formula	space group	case	method	result
H-phase Ti2AlC	-	titanium-site tungsten (W_Ti), 1 out of 16	MS-B86bl	density of states within about 0.4 eV of the Fermi level 0.380 states/eV per atom
Ga4 Pt1 Sr2 Zn3	P-4m2, No. 115	neutral gallium vacancy (V_Ga) (site 1 of 3), 30-atom simulation cell	r²SCAN	density of states within about 0.4 eV of the Fermi level 0.414 states/eV per atom
Al9 Ba1 Ni2	P6/mmm, No. 191	nickel-site copper (Cu_Ni), 1 out of 4	HSE06	density of states within about 0.4 eV of the Fermi level 0.307 states/eV per atom
C1 Mo1 N1 Ru1 V2	C2, No. 5	-	PBEsol	density of states within about 0.4 eV of the Fermi level 0.663 states/eV per atom; energy of mixing from Mo3RuCN and V3RuCN in the Imm2 structure -0.904 meV/atom
Nb2W2S5Se3	Pm	Te substituting for Se (site 1 of 3), 1 in 6	r2SCAN+D3(BJ)-ATM	density of states within about 0.4 eV of the Fermi level 0.467 states/eV per atom
Au2 Ga2 Sb1	P6_3/mmc, No. 194	neutral gold-on-antimony antisite defect (Au_Sb), 30-atom simulation cell	r2SCAN+SOC	density of states within about 0.4 eV of the Fermi level 0.333 states/eV per atom
Ag2 O7 P2	C2/m, No. 12	neutral oxygen vacancy (V_O) (site 3 of 3), 33-atom simulation cell	PBEsol	density of states within about 0.4 eV of the Fermi level 0.305 states/eV per atom
Ge4 Ir1 Pt3	Pm, No. 6	neutral platinum vacancy (V_Pt) (site 1 of 3), 32-atom simulation cell	r2SCAN-L	density of states within about 0.4 eV of the Fermi level 0.278 states/eV per atom
Ru1 Ta15	Pm-3m, No. 221	neutral tantalum vacancy (V_Ta) (site 4 of 4), 32-atom simulation cell	r2SCAN+D3(BJ)	density of states within about 0.4 eV of the Fermi level 1.046 states/eV per atom
Ag2 Cu1	P4/mmm, No. 123	-	r²SCAN	density of states within about 0.4 eV of the Fermi level 0.263 states/eV per atom
Cu8 Rh1	I4/mmm, No. 139	copper-site platinum (Pt_Cu) (next to 10 Cu and 2 Rh), 1 out of 24	HSE06	density of states within about 0.4 eV of the Fermi level 0.313 states/eV per atom
Nb1 Ru2 Ti1	P4/mmm, No. 123	neutral niobium vacancy (V_Nb), 32-atom simulation cell	r²SCAN	density of states within about 0.4 eV of the Fermi level 0.529 states/eV per atom